Simulation summary

We ran HSE06 on ZrVSb in I4/mmm and found that its min. optical phonon freq. at Γ (imag. as negative) is 94.26 cm⁻¹.